crystal, system, method, remark, result
"a-SiO₂ surface, OH coverage 4.1 nm⁻²", "reaction O-H* + Si(nPr)(OMe)3 → O-Si(OMe)3* + C3H8 (first ligand exchange), 1.45 nm² cell", r2SCAN+rVV10, not checked against measurements; one patch of a glass that a learned potential made, "binding energy before reaction (negative if bound) -1.41 eV; E_rxn (separated products vs. separated reactants) -2.13 eV; reaction energy at the most stable site found, from separated reactants to separated products -2.18 eV; ΔE_rxn from the separated reactants to the adsorbed products, prior to desorption -2.49 eV; E_des of the gaseous product 0.37 eV"
H-covered Si(001)-2×1, "reaction GeH3(g) + H* → GeH4(g) (abstraction by a radical) at a surface Si atom, 2.36 nm² cell", HSE06-D3(BJ)//r2SCAN+rVV10 with a ωB97M-V cluster correction, not checked against measurements, "initial-state adsorption energy ΔE_ads (negative if energetically favourable) -0.32 eV; energy of reaction ΔE_r (reactants and products both separated) -0.18 eV; energy of the adsorbed products relative to the separated reactants, prior to desorption -0.40 eV; desorption energy E_des of the gaseous product 0.21 eV"